Computed values

monoclinic In3PAs2 (Pm), tellurium atom occupying a phosphorus lattice site (Te(P)) (site 1 of 2), 1 of 4 replaced / r²SCAN+rVV10 (remark: doubtful) / substitution energy: 0.6 eV
trigonal Ba5Co5O14 (P-3m1), fluorine atom occupying an oxygen lattice site (F(O)) (site 1 of 3), 1 of 14 replaced / r²SCAN / substitution energy: -2.1 eV
orthorhombic MgPt3O6 (Cmmm), calcium atom occupying a magnesium lattice site (Ca(Mg)), 1 of 6 replaced / optB88-vdW (remark: doubtful: it includes the strain energy of another functional's geometry) / substitution energy: -1.0 eV
cubic Rb2NaTiF6 (Fm-3m), chlorine atom occupying a fluorine lattice site (Cl(F)), 1 of 24 replaced / r²SCAN+D3(BJ) (remark: doubtful: the cells may differ in a second way, such as a distortion that only some of them made, so their differences needn't come from the stated change) / substitution energy: 1.7 eV